{"formula": "P dopant occupying void site 1, surrounded by 1 Ti, 2 Ge and 4 Si atoms, in the film of amorphous-Ti₀.₅₀(Si,Ge)0.50-on-Si₀.₅Ge₀.₅ contact sample 14", "xc": "HSE06 + SOC", "ΔE_seg (bulk reference) [eV]": 0.8, "electron SBH shift [eV]": 0.014}
{"formula": "O adlayer on a monolayer Re film on the Mo(110) substrate", "xc": "r²SCAN (our DFT code, four layers)", "O adsorption energy at 1/4 ML coverage [eV]": -3.57}
{"formula": "Σ = 19 (331) boundary in rhodium with sulfur occupying interstice 1 and oxygen substituting for the large-volume boundary atom", "xc": "r²SCAN", "segregation energy per defect [eV]": -1.55, "GB excess volume [Å]": 1.65}
{"formula": "Mo Σ9(221) grain boundary with a vacancy at the loose site", "xc": "HSE06 (our DFT code, on a learned potential's structure, mesh ang: 24)", "segregation energy per defect [eV]": -0.586, "GB energy [J/m^2]": 4.07}
{"formula": "N-doped Ru (213̄0) GB (interstitial site 1)", "xc": "r²SCAN", "segregation energy per defect [eV]": -1.79, "GB excess volume [Å]": 0.348}
{"formula": "S diffusion jump along Si³⁺-O-Si³⁺ bridge 13 in SiO₂/Si(110) interface model D (∠Si-O-Si = 137°)", "xc": "HSE06 (CP2K, on relaxed structures, arrangements: 3)", "E_f (relative to the atom in c-Si) [eV]": 1.13}
{"formula": "O-doped Ru (112̄3) GB (interstitial site 2)", "xc": "r²SCAN", "segregation energy per defect [eV]": -1.88, "GB excess volume [Å]": 0.436}
{"formula": "oxygen on +3%-strained Mo_ML/Pt(111)", "xc": "the mean of r²SCAN and BEEF-vdW", "O adsorption energy at 1/4 ML coverage [eV]": -4.50, "differential O adsorption energy from 1/4 to 1/2 ML [eV]": -4.39, "incremental adsorption energy of O from 1/2 to 1 ML coverage [eV]": -3.91, "work function change at 1/4 ML [eV]": -0.20, "surface-normal vibrational wavenumber of O at 1/4 ML [cm^-1]": 488, "energy of surface–subsurface layer interchange in the presence of chemisorbed O [eV/atom]": 0.82}
{"formula": "chemisorbed oxygen on Hf(0001) with -2% lattice strain", "xc": "the mean of r²SCAN and BEEF-vdW", "O adsorption energy at 1/4 ML coverage [eV]": -6.16, "differential O adsorption energy from 1/4 to 1/2 ML [eV]": -5.94, "incremental adsorption energy of O from 1/2 to 1 ML coverage [eV]": -5.19, "work function change at 1/4 ML [eV]": -0.27, "surface-normal vibrational wavenumber of O at 1/4 ML [cm^-1]": 437, "energy of surface–subsurface layer interchange in the presence of chemisorbed O [eV/atom]": 0.00}
{"formula": "W Σ9(114) GB with Si and C interstitials at sites 1 and 3, respectively", "xc": "PET-MAD (a learned potential)", "segregation energy per defect [eV]": -1.75, "GB energy [J/m^2]": -0.23, "GB excess volume [Å]": 0.874}
{"formula": "chemisorbed oxygen on Ag(111) with -2% lattice strain", "xc": "r²SCAN (VASP, free layers: 2, k points: 12, layers: 4)", "O adsorption energy at 1/4 ML coverage [eV]": -0.33, "work function change at 1/4 ML [eV]": 1.29}
{"formula": "As_Si defect coordinated to 2 Ti and 2 Si at site 2 in plane 1 of Si/a-Ti₀.₅₀Si₀.₅₀ junction sample 10", "xc": "r²SCAN (VASP, relaxed, k points: 4)", "ΔE_seg (bulk reference) [eV]": -1.10, "electron SBH shift [eV]": -0.035, "volume change on adding the dopant [Å3]": -2.03}
{"formula": "(101̄1)-plane grain boundary in elemental Ru", "xc": "r²SCAN", "GB energy [J/m^2]": 0.57, "GB excess volume [Å]": 0.0591, "RA product [fΩ m²]": 0.286}
{"formula": "C-doped Ru (112̄1) GB (interstitial site 2)", "xc": "r²SCAN (our DFT code, on a learned potential's structure, mesh ang: 32)", "segregation energy per defect [eV]": -0.53, "GB energy [J/m^2]": 0.63}
{"formula": "B-for-Si substitution in layer 2 of a-Ti₀.₅₀(Si,Ge)0.50/Si₀.₅Ge₀.₅ interface sample 13 (site 1, NN: 1 Ge + 3 Si)", "xc": "r²SCAN (VASP, unrelaxed, k points: 2)", "ΔE_seg (bulk reference) [eV]": -0.1, "electron SBH shift [eV]": 0.250}
{"formula": "Rh Σ7(123) GB + H_i (site 1) + S_i (site 3) + H_Rh (loose site) + P_Rh (tight site)", "xc": "r²SCAN+rVV10 (VASP, on a learned potential's structure, coarse mesh)", "segregation energy per defect [eV]": -0.91}
{"formula": "In for Si in plane 3 (site 2, with 4 Si as neighbours) at a contact of amorphous Ti0.33Si0.67 on Si, sample 4", "xc": "r²SCAN", "volume change on adding the dopant [Å3]": 7.19, "E_res after dopant removal [eV]": 0.0015, "abs(ΔV) remaining after removal of the dopant [Å3]": 0.092}
{"formula": "oxygen on Ni(111), after 3 L of O2 at 350 K", "xc": "the mean of r²SCAN and BEEF-vdW", "E_ads of the last O atoms [eV]": -2.38, "average O adsorption energy [eV]": -2.41}
{"formula": "CF(OH) + H₃Si–SiH₃ insertion reaction", "xc": "CCSD(T) at the basis limit", "insertion TS energy relative to isolated reactants [kJ mol⁻¹]": 66.84, "energy change of the reaction [kJ mol⁻¹]": -162.25, "singlet-to-triplet excitation energy of the inserting species [kJ mol⁻¹]": 242.77}
{"formula": "chemisorbed oxygen on Pt(111) with +4% lattice strain", "xc": "the mean of r²SCAN and BEEF-vdW", "incremental adsorption energy of O from 1/2 to 1 ML coverage [eV]": -0.03, "energy of surface–subsurface layer interchange in the presence of chemisorbed O [eV/atom]": 0.00}
{"formula": "P for Si in plane 1 (site 6, with 4 Ti and 3 Si as neighbours) at a contact of amorphous Ti0.50Si0.50 on Si, wide sample 4", "xc": "r²SCAN", "volume change on adding the dopant [Å3]": 0.697, "E_res after dopant removal [eV]": 0.0016, "abs(ΔV) remaining after removal of the dopant [Å3]": 0.31}
{"formula": "Σ5(310) molybdenum grain boundary with co-segregated interstitial oxygen (site 1) and interstitial sulfur (site 2)", "xc": "LDA (CP2K, on a learned potential's structure, grid ry: 600, mesh ang: 28, transmission mesh ang: 130)", "RA product [fΩ m²]": 1.587}
{"formula": "gallium substituted for silicon at site 1 (next to 2 Ge and 2 Si) in atomic plane 2 of wide sample 7 of an amorphous Ti₀.₅₀(Si,Ge)0.50 contact on Si₀.₅Ge₀.₅", "xc": "r²SCAN (VASP, relaxed)", "ΔE_seg (bulk reference) [eV]": -0.64, "electron SBH shift [eV]": 0.140, "volume change on adding the dopant [Å3]": 0.142}
{"formula": "O/Ni/Ni/Cu(111)", "xc": "the mean of r²SCAN and BEEF-vdW", "O adsorption energy at 1/4 ML coverage [eV]": -2.47, "differential O adsorption energy from 1/4 to 1/2 ML [eV]": -1.67, "incremental adsorption energy of O from 1/2 to 1 ML coverage [eV]": -0.26, "energy of surface–subsurface layer interchange in the presence of chemisorbed O [eV/atom]": 0.00}